DFT results

With HSE06, we obtain for the point defect Cd$_{\mathrm{Si}}$ in diamond cubic silicon (charge 0, spin 1, about C3v symmetry, nucleus: Si with 3 Si at 2.31 to 2.34 Å and 1 Cd at 2.57 Å, with the most spin, mean of 3 alike) (remark: the ground state is unsure) a Voronoi spin population of the atom of 0.282 electrons, a s-projected spin magnetization within the atom's PAW sphere of 0.011 electrons, a PAW-sphere p spin population of the atom of 0.111 electrons and a d-orbital spin population in the atom's PAW sphere of 0.002 electrons.